When the wet-etch step in which aqueous F⁻ breaks the Ta-N bond of TaO(OH)$_{2}$-NHTaO(OH)$_{2}$ (a surface cluster model of surface-oxidized tantalum nitride) (3 further explicit waters, etchant at 1 mol/L, a path on which the metal first binds the new group) is calculated with PBE0-D3(BJ)/SMD//B3LYP-D4 (remark: this method missed its lab check; includes the metal's uptake of water; the metal may hold too few waters; forms with a further bridge, which can be much lower, were left out), the Gibbs energy of the reactant complex relative to the separated reactants (25 °C) is -75.5 kJ/mol, the Gibbs energy of the first transition state relative to the separated reactants (Ta-F forms, 25 °C) is -59.1 kJ/mol, the Gibbs energy of the intermediate relative to the separated reactants (with the bond whole and a new group other than water on the metal, 25 °C) is -122.0 kJ/mol and the Gibbs energy of the second transition state relative to the separated reactants (Ta-N breaks, 25 °C) is -85.8 kJ/mol.

We ran ωB97X-D3(BJ) on gaseous YCp2(SiH3) (name: bis(cyclopentadienyl)(silyl)yttrium) and found that its shortest Y-C distance (center to ligand) is 2.596 Å, its longest Y-C distance (center to ligand) is 2.608 Å, its Y-Si distance is 2.865 Å, its Cp-Y-Cp angle is 138 degrees, its smallest Cp-Y-Si angle is 108 degrees and its largest Cp-Y-Si angle is 114 degrees.

We ran PBEsol on the band of the umbrella of CH3 bonded to N (2 modes per cell) at the reacting site before the step NMe2* + H* → HNMe2 (earlier: HNMe2 dissociates at a bond to H) on uncovered (110) face of molybdenum (1.1 nm² cell) (remark: such values missed their lab check in r2SCAN+rVV10) and found that its harmonic wavenumber (intensity-weighted mean) is 1381 cm-1.

We ran rev-vdW-DF2 on a bilayer of BiTeI (Te-Bi-I from the bottom) on BiTeI (I-Bi-Te from the bottom) midway between AcB CaB and AcB AbC stacking (sites lettered from the bottom, anions in capitals) (remark: not checked against measurements; sensitive to the choice of valence shells) and found that its energy relative to AcB CaB stacking is 30.31 meV per unit cell and its interlayer spacing between the facing atomic planes is 3.226 Å.

We ran DD-PBE0 on HSE06 geometries on a defect pair of Sn incorporated on the Hf sublattice and an O interstitial in monoclinic HfO$_{2}$ (charge +1, spin 1/2, about C1 symmetry) and found that its net spin on all the Hf atoms is -0.02 electrons, its net spin on all the O atoms is 1.02 electrons and its net spin on all the Sn atoms is 0.00 electrons.

When the recoil ejection of H from the surface of clean Ge(100)-p(2×2) buckled-dimer surface after addition of 0.8 HF per nm² (kick along the outward normal to the H atom, which has 1 H-Ge bond to the surface and lies 0.14 Å below the highest atom, 1.28 nm² cell at 0 K) is calculated with r2SCAN molecular dynamics (remark: this method missed its lab check on differences between elements' cohesive energies; from the kinematics of one elastic head-on hit from behind, so not a sputtering threshold), the minimum He ion energy to give the threshold recoil is 4.95 eV, the minimum Ne ion energy to give the threshold recoil is 17.5 eV, the minimum Ar ion energy to give the threshold recoil is 33.1 eV, the minimum Kr ion energy to give the threshold recoil is 67.7 eV, the minimum Xe ion energy to give the threshold recoil is 105 eV and the minimum electron energy to give the threshold recoil is 1.46 keV.

We ran HSE06 on r2SCAN geometries on an O atom (bonded to 1 In and 3 Zn at 1.90 to 2.38 Å) in a-In–Ga–Zn–O with cation ratio In:Ga:Zn = 5:1:6 (defect-free, quenched sample 7) (remark: such values missed their lab check; a learned potential made the glass) and found that its quadrupole coupling C_Q of ¹⁷O is -2.73 MHz.

When one B atom on free-standing monolayer h-BN with a four-atom hole (one N and its three neighbours) whose 6 rim atoms are replaced by O is calculated with r2SCAN+rVV10 (remark: r2SCAN+rVV10 missed the one such barrier measured; the top is that of leaving the landing site, not of the opening itself; changing places with one of the sheet's atoms may be far easier), the barrier to pass through the sheet from where it lands is 2.37 eV, the energy relative to the free atom (at the transition state for passing through) is -0.13 eV and the energy relative to an adatom on the pristine sheet (at the transition state for passing through) is 0.50 eV.

We ran DD-r2SCAN on C incorporated on the O sublattice in alpha-Al$_{2}$O$_{3}$ (net spin 1 μB at charge +5 and 0 μB at charge +4, in a metastable form at charge +4) (remark: it has rearranged away from the named sites; one charge is never the lowest (negative U); the same atoms are lower as another defect; an unsure charge correction; such values missed their lab check) and found that its vertical emission energy if radiative (electron capture at charge +5) is 5.81 eV and its vertical photoionization energy (hole release from charge +5) is 4.34 eV.

When β-Si$_{3}$N$_{4}$(10-10) with 6.0 × 10¹⁴ H atoms/cm² adsorbed on the previously clean surface (1.32 nm² cell) is calculated with r2SCAN+rVV10 (remark: a rebuilt layer, which a real surface needn't reach), the mean Bader charge before the modification (surface Si bonded to 1 H of the added atoms) is 3.12 e, the mean Bader charge after the modification (surface Si bonded to 1 H of the added atoms) is 3.13 e, the mean length of the intact back bonds to N before the modification (surface Si bonded to 1 H of the added atoms) is 1.666 Å and the mean length of the intact back bonds to N after the modification (surface Si bonded to 1 H of the added atoms) is 1.731 Å.

When the reaction Hf(CH3)(NH2)Cp2* → Hf(CH3)Cp2* + NH2* on Hf/N-terminated HfN(100) is calculated with r2SCAN+rVV10//rev-vdW-DF2 (remark: the same calculation in rev-vdW-DF2 missed its lab check), the activation barrier from the adsorbed reactant is 0.85 eV.

When P incorporated on the Al sublattice in cubic gallium aluminum arsenide (Ga$_{7}$AlAs$_{8}$) [F-43m] (an ordered alloy, with the pure elements as reservoirs) is calculated with rev-vdW-DF2 with HSE06 band edges (remark: not checked against measurements), the formation energy with Fermi level in mid gap is 2.67 eV and the most stable charge with Fermi level in mid gap is 1 e.

When the reaction AlClI* → AlI* + Cl* on Al/Cu-terminated η2-CuAl(001) (axes b < c < a) is calculated with harmonic transition-state theory on rev-vdW-DF2 (remark: this method missed its lab check on barriers), the log10 of the forward rate constant in s⁻¹ (200 °C) is 8.5, the log10 of the forward rate constant in s⁻¹ (300 °C) is 9.3, the log10 of the forward rate constant in s⁻¹ (400 °C) is 9.8 and the log10 of the backward rate constant in s⁻¹ (300 °C, per site at unit coverages) is 8.3.

We ran HSE06 on r2SCAN geometries on an O atom (bonded to 1 Ga and 2 Zn; 3.56 Å from the defect) at an O vacancy (charge +2; the missing O was bonded to 2 Ga and 1 Zn; nearest metals Ga at 2.3 Å, Zn at 2.3 Å, Ga at 2.4 Å, Ga at 3.1 Å and Ga at 3.4 Å) in amorphous ternary oxide containing gallium and zinc in a mole ratio of 2 to 1 (remark: such values missed their lab check; a learned potential made the glass) and found that its quadrupole coupling C_Q of ¹⁷O is 4.95 MHz.

We ran BEEF-vdW on rev-vdW-DF2 geometries on an ordered monolayer of the thiol C4H10S (R-SH → RS* + ½ H2, R = butyl) on adsorbate-free θ-phase TaN(0001) with Ta as the top layer (3.84 molecules per nm², 2 per cell) (remark: this kind of calculation missed its lab check; such changes were mostly too negative) and found that its change in work function on coating is -1.80 eV.

We ran TASK on r2SCAN geometries on Mo-doped In$_{2}$O$_{3}$ (Ia-3, 4.8×10²⁰ cm⁻³, 1.56% of In sites substituted) (periodic array of neutral dopants, site beside 6 O, at the undoped r2SCAN lattice, site symmetry -3, no spin-orbit coupling) (remark: not checked against measurements; another form is close in energy, and other methods may prefer it; dopant states pin the Fermi level, so the carrier count is an estimate) and found that its theoretical mean energy of the majority-spin impurity band in the gap (above the valence band edge) is 2.63 eV, its theoretical bottom of the majority-spin impurity band in the gap (above the valence band edge) is 2.59 eV, its theoretical top of the majority-spin impurity band in the gap (above the valence band edge) is 2.63 eV, its filling of the majority-spin impurity band in the gap is 100 %, its share on Mo of the majority-spin impurity band in the gap is 77 % and its share on Mo's neighbors of the majority-spin impurity band in the gap is 11 %.